Task: estimate the SevenNet-0 (machine-learned potential) result for ordered PdSe$_{0.25}$S$_{1.75}$ (space group R3, rhombohedral).
Answer: formation energy -0.21 eV per atom

Task: estimate the HSE06@PBE result for a 2D sheet of BiSb$_{3}$Se$_{2}$Te$_{4}$ (space group Cm, monoclinic) (N = 2 layers) (remark: doubtful).
Answer: ionization energy 4.83 eV

Q: What does PBE+D3(BJ) give for a 2D sheet of ordered BiBr$_{1.5}$I$_{1.5}$ (space group Cm, monoclinic) (N = 2 layers) (remark: doubtful)?
A: The ionization energy is 6.44 eV.

Q: What does DFT-PBE give for a neutral vacancy on the Mo sublattice (VMo) (next to 6 N) in CMo$_{2}$N$_{3}$Nb$_{2}$ (space group P3m1, trigonal) (32-atom supercell)?
A: The density of states within about 0.4 eV of the Fermi level is 0.365 states/eV per atom.

Task: estimate the r²SCAN+rVV10 result for AlAs$_{6}$Ga$_{3}$In$_{2}$ (space group Cm, monoclinic).
Answer: calculated band gap 0.67 eV

Q: What does DFT-r2SCAN give for GaHf$_{2}$Si (space group Pmn2$_{1}$, orthorhombic) (remark: doubtful: it includes the strain energy of another functional's geometry)?
A: The formation energy is -0.73 eV per atom.

Q: What does DFT-PBEsol give for a (001)-cut slab of F$_{2}$Pb (~8 Å thick, outermost Pb replaced by Sr) (remark: doubtful)?
A: The mean distance to the nearest neighbour is 2.399 Å and the distance from a replaced site to the nearest atom of the rest of the film is 2.351 Å.

Q: What does PBEsol+D3(BJ) give for a neutral Ga vacancy (next to 2 Bi and 2 P) in Ga3P2Bi (space group I-4m2) (30-atom cell, from the pure elements) (remark: doubtful: it includes the strain energy of another functional's geometry)?
A: The formation energy is 1.26 eV.